Calculations on the band of the antisymmetric Si-O stretch of O bonded to Ru and two Si (one mode per cell) at the reacting site after the step O-Ru(C5H5)* + H2O → O-Ru(OH)* + CpH (earlier: RuCp2 binds at O-H and loses Cp as CpH) on (101) surface of α-cristobalite SiO2 with 4.9 Q³ silanols/nm² (1.6 nm² cell) with PBEsol (remark: not checked against measurements; the product may have lower forms) yield an IIR per cell (E ⊥ surface) of 2.7 km/mol.

With rev-vdW-DF2, we obtain for the band of the Ga-O stretch of O bonded to two Ga and In (mixed with the In-O stretch of O bonded to two Ga and In; one mode per cell) at the reacting site after the step O-GaMe2* + H2O → O-GaMe(OH)* + CH4 (earlier: GaMe3 binds at O-H and loses Me as CH4) on InGaZnO4 (amorphous, surface OH: 6.9 nm⁻²) (1.2 nm² cell) (remark: not checked against measurements; one small patch, and a learned potential made the glass; the product may have lower forms) an IIR per cell (E ⊥ surface) of 14 km/mol.

With r²SCAN+rVV10, we obtain for the band of the antisymmetric deformation of CH3 bonded to N (mixed with the antisymmetric deformation of CH3 bonded to Si; the lower in wavenumber of 2 such; 2 modes per cell) at the reacting site after the step SiMe3(NMe2) → SiMe3* + NMe2* on adsorbate-free Ag(111) (1.2 nm² cell) (remark: not checked against measurements; the product may have lower forms) an IIR per cell (E ⊥ surface) of 0.7 km/mol.

With PBEsol, we obtain for the band of the torsion of CH3 bonded to N (mixed with the motion of the slab's own bonds; 3 modes per cell) at the reacting site after the step HfCp(NMe2)3 → Hf(C5H5)(NMe2)2* + NMe2* on clean p(2×2)-reconstructed Si(100) surface with asymmetric dimers (1.2 nm² cell) (remark: not checked against measurements; the product may have lower forms; less sure, as it couples to atoms that were held; rough, from few k-points) a sum of the two in-plane components of the infrared intensity per cell of 69 km/mol.

Calculations on the band of the rock of CH3 bonded to C (mixed with the wag of CH2 bonded to C and Zn; the 2nd highest in wavenumber of 4 such; one mode per cell) at the reacting site after the step ZnEt2 → ZnEt* + Et* on adsorbate-free Ru(0001) (1.0 nm² cell) with r²SCAN+rVV10 (remark: not checked against measurements; the product may have lower forms) yield an IIR per cell (E ⊥ surface) of 38 km/mol.

Calculations on the band of the free N-H stretch of hydrogen-bonded NH2 bonded to Si (one mode per cell) at the reacting site after the step N-HfCl2(NH2)* + NH3 → N-HfCl(NH2)2* + HCl (earlier: HfCl4 binds at N-H and loses Cl as HCl, then NH3 replaces the grafted group's Cl with NH2, releasing HCl) on β-Si3N4(0001) surface terminated with 6.0 NH2 and 6.0 NH per nm² (1.5 nm² cell) with r²SCAN+rVV10 (remark: not checked against measurements; the product may have lower forms) yield an IIR per cell (E ⊥ surface) of 1.0 km/mol.